First-principles data

With hybrid DFT (HSE06), we obtain for single N adatom on a freestanding 1T-HfS2 monolayer (remark: the same atoms are lower as another defect; such sites, shapes and spins missed their lab check) a height of the N atom above the sheet's outer atomic plane (charge 0) of 0.80 Å, a Bader charge of the N atom (charge 0) of -1.01 e, a net spin moment (charge -1) of 0.0 μB, a distance from the N atom to its nearest neighbour, S (charge -1) of 1.66 Å, a height of the N atom above the sheet's outer atomic plane (charge -1) of 0.69 Å and a Bader charge of the N atom (charge -1) of -1.22 e.